Computed values

HfMnCoGe (space group F-43m, no. 216) was studied in r²SCAN+rVV10, where its calculated Eg equals 0.31 eV. Lu2Se3 (space group C2/m) was studied in DFT-r2SCAN, where its E_f equals -2.10 eV per atom.